crystal & case & method & remark & transition level above valence band of 4H-SiC (+1/-1) [eV] \\
\hline
interstitial H near the interface of SiO2 on the polar faces of 4H-SiC (model 3) & 5.0 Å into the 4H-SiC from interface 1, the Si face, (0001), of 4H-SiC against SiO2, bonded to 1 C + 1 Si at charge +1, bonded to 4 Si at charge -1 & DFT-r2SCAN & one site in one model; its depth differs with its charge; the same calculation in HSE06 missed its lab check & 1.45 \\